Sr2AlNbO6 (strontium aluminum niobate) in Fm-3m, +3% biaxial strain in the (001) plane, other dimensions held by PBEsol (remark: doubtful) → electron effective mass 0.95 m_e